Calculated properties

[r2SCAN+rVV10] orthorhombic (oIII, Pca2_1) Hf0.25Zr0.75O2 with 1.56% of its oxygen sites left vacant without charge compensation, stress-free, one quasi-random Zr24Hf8O63 cell, uniform polarization reversal with the polar and spacer layers swapping roles: mean anion travel with respect to the cation sublattice = 0.580 angstrom, path-averaged Z* per anion = -2.00 e
[r2SCAN+rVV10] Y,Ga-codoped polar orthorhombic (Pca2_1) Hf0.5Zr0.5O2 with Y on 3.12% and Ga on 3.12% of the cation sites and compensating vacancies on 1.56% of the O sites, stress-free, one quasi-random Hf15Zr15YGaO63 cell, uniform polarization reversal with oxygen crossing the cation planes, through Pbcm: mean anion travel with respect to the cation sublattice = 0.719 angstrom, path-averaged Z* per anion = -2.02 e
[r2SCAN+rVV10] polar orthorhombic (Pca21) Hf0.5Zr0.5O2 with uncompensated vacancies on 3.12% of the O sites, stress-free, one quasi-random Hf16Zr16O62 cell, uniform polarization reversal through the tetragonal structure: mean anion travel with respect to the cation sublattice = 0.611 angstrom, path-averaged Z* per anion = -1.96 e
[r2SCAN+rVV10] polar orthorhombic (Pca21) Hf0.5Zr0.5O2 with Al on 3.12% of the cation sites, Y on 3.12% of the cation sites and compensating vacancies on 1.56% of the O sites, stress-free, one quasi-random Hf15Zr15AlYO63 cell, uniform polarization reversal with oxygen crossing the cation planes, through Pbcm: mean anion travel with respect to the cation sublattice = 0.746 angstrom, path-averaged Z* per anion = -2.01 e
[r2SCAN+rVV10] polar orthorhombic ZrO2 (space group Pca2_1) with 3.12% of the cations replaced by Y and 3.12% by Ta, stress-free, one quasi-random Zr30YTaO64 cell, uniform polarization reversal with oxygen crossing the cation planes, through Pbcm: mean anion travel with respect to the cation sublattice = 0.699 angstrom, path-averaged Z* per anion = -2.02 e
[r2SCAN+rVV10] wurtzite AlN with In on 8.33% of the cation sites, (0001) film at +2% biaxial strain, one quasi-random Al44In4N48 cell, uniform polarization reversal through the layered hexagonal structure: mean anion travel with respect to the cation sublattice = 1.125 angstrom, path-averaged Z* per anion = -3.02 e
[r2SCAN+rVV10] polar orthorhombic (Pca21) HfO2 with Al on 6.25% of the cation sites and compensating vacancies on 1.56% of the O sites, (001) film at -2% biaxial strain, one quasi-random Hf30Al2O63 cell, uniform polarization reversal with oxygen crossing the cation planes, through Pbcm: mean anion travel with respect to the cation sublattice = 0.724 angstrom, path-averaged Z* per anion = -1.98 e
[r2SCAN+rVV10] wurtzite-type AlN with zinc substituted on 12.5% and hafnium on 12.5% of the cation sites, stress-free, one quasi-random Al36Zn6Hf6N48 cell, uniform polarization reversal through the layered hexagonal structure: mean anion travel with respect to the cation sublattice = 1.129 angstrom, path-averaged Z* per anion = -2.98 e
[r2SCAN+rVV10] cation–anion codoped Pca2₁ ZrO2 (Ta on 3.12% of cation sites, N on 1.56% of anion sites), stress-free, one quasi-random Zr31TaO63N cell, uniform polarization reversal with the polar and spacer layers swapping roles: mean anion travel with respect to the cation sublattice = 0.574 angstrom, path-averaged Z* per anion = -1.98 e
[r2SCAN+rVV10] Pca2₁ ZrO2 with 6.25% Ti on the cation sites, (111) film at -1% biaxial strain, one quasi-random Zr30Ti2O64 cell, uniform polarization reversal with the polar and spacer layers swapping roles: mean anion travel with respect to the cation sublattice = 0.589 angstrom, path-averaged Z* per anion = -1.98 e
[r2SCAN+rVV10] Pca2₁ ZrO2 with 6.25% Ti on the cation sites, stress-free, one quasi-random Zr30Ti2O64 cell, uniform polarization reversal with oxygen crossing the cation planes, through Pbcm: mean anion travel with respect to the cation sublattice = 0.708 angstrom, path-averaged Z* per anion = -2.02 e
[r2SCAN+rVV10] Pca2₁ Hf0.5Zr0.5O2 with 6.25% Sn on the cation sites, stress-free, one quasi-random Hf15Zr15Sn2O64 cell, uniform polarization reversal through the tetragonal structure: mean anion travel with respect to the cation sublattice = 0.561 angstrom, path-averaged Z* per anion = -1.95 e
[r2SCAN+rVV10] polar orthorhombic (Pca21) ZrO2 with Gd on 6.25% of the cation sites and compensating vacancies on 1.56% of the O sites, (111) film at -1% biaxial strain, one quasi-random Zr30Gd2O63 cell, uniform polarization reversal with oxygen crossing the cation planes, through Pbcm: mean anion travel with respect to the cation sublattice = 0.723 angstrom, path-averaged Z* per anion = -2.00 e
[r2SCAN+rVV10] Pca2₁ HfO2 with 3.12% Ti on the cation sites, stress-free, one quasi-random Hf31TiO64 cell, uniform polarization reversal with the polar and spacer layers swapping roles: mean anion travel with respect to the cation sublattice = 0.571 angstrom, path-averaged Z* per anion = -1.95 e
[r2SCAN+rVV10] polar orthorhombic (Pca21) HfO2 with Bi on 12.5% of the cation sites and compensating vacancies on 3.12% of the O sites, stress-free, one quasi-random Hf28Bi4O62 cell, uniform polarization reversal with oxygen crossing the cation planes, through Pbcm: mean anion travel with respect to the cation sublattice = 0.760 angstrom, path-averaged Z* per anion = -2.09 e
[r2SCAN+rVV10] polar orthorhombic (Pca21) Hf0.5Zr0.5O2 with Sc on 6.25% of the cation sites and compensating vacancies on 1.56% of the O sites, (001) film at -1% biaxial strain, one quasi-random Hf15Zr15Sc2O63 cell, uniform polarization reversal with oxygen crossing the cation planes, through Pbcm: mean anion travel with respect to the cation sublattice = 0.698 angstrom, path-averaged Z* per anion = -1.99 e
[r2SCAN+rVV10] polar orthorhombic (Pca21) ZrO2 with Sr on 3.12% of the cation sites and compensating vacancies on 1.56% of the O sites, (111) film at -2% biaxial strain, one quasi-random Zr31SrO63 cell, uniform polarization reversal with oxygen crossing the cation planes, through Pbcm: mean anion travel with respect to the cation sublattice = 0.654 angstrom, path-averaged Z* per anion = -2.01 e
[r2SCAN+rVV10] polar orthorhombic (Pca21) ZrO2 with In on 6.25% of the cation sites and Nb on 6.25% of the cation sites, stress-free, one quasi-random Zr28In2Nb2O64 cell, uniform polarization reversal through the tetragonal structure: mean anion travel with respect to the cation sublattice = 0.572 angstrom, path-averaged Z* per anion = -1.98 e
[r2SCAN+rVV10] Pca2₁ HfO2 with 6.25% Ti on the cation sites, (111) film at +3% biaxial strain, one quasi-random Hf30Ti2O64 cell, uniform polarization reversal with the polar and spacer layers swapping roles: mean anion travel with respect to the cation sublattice = 0.434 angstrom, path-averaged Z* per anion = -1.90 e
[r2SCAN+rVV10] Y-doped polar orthorhombic (Pca2_1) HfO2 with Y on 6.25% of cation sites, compensating vacancies on 1.56% and uncompensated vacancies on 1.56% of the O sites, stress-free, one quasi-random Hf30Y2O62 cell, uniform polarization reversal through the tetragonal structure: mean anion travel with respect to the cation sublattice = 0.548 angstrom, path-averaged Z* per anion = -1.94 e
[r2SCAN+rVV10] polar orthorhombic (Pca21) Hf0.5Zr0.5O2 with Al on 6.25% of the cation sites and compensating vacancies on 1.56% of the O sites, (001) film at 0% biaxial strain, one quasi-random Hf15Zr15Al2O63 cell, uniform polarization reversal through the tetragonal structure (remark: the tetragonal structure is distorted): mean anion travel with respect to the cation sublattice = 0.465 angstrom, path-averaged Z* per anion = -1.96 e
[r2SCAN+rVV10] polar orthorhombic Hf0.5Zr0.5O2 (space group Pca2₁), (001) film at 0% biaxial strain, one quasi-random Hf16Zr16O64 cell, uniform polarization reversal through the tetragonal structure: mean anion travel with respect to the cation sublattice = 0.574 angstrom, path-averaged Z* per anion = -1.96 e
[r2SCAN+rVV10] polar orthorhombic (Pca21) HfO2 with Mg on 3.12% of the cation sites and compensating vacancies on 1.56% of the O sites, (001) film at -3% biaxial strain, one quasi-random Hf31MgO63 cell, uniform polarization reversal with oxygen crossing the cation planes, through Pbcm: mean anion travel with respect to the cation sublattice = 0.680 angstrom, path-averaged Z* per anion = -1.93 e
[r2SCAN+rVV10] polar orthorhombic (Pca21) ZrO2 with Y on 6.25% of the cation sites and compensating vacancies on 1.56% of the O sites, (111) film at +2% biaxial strain, one quasi-random Zr30Y2O63 cell, uniform polarization reversal through the tetragonal structure (remark: the tetragonal structure is distorted): mean anion travel with respect to the cation sublattice = 0.473 angstrom, path-averaged Z* per anion = -1.96 e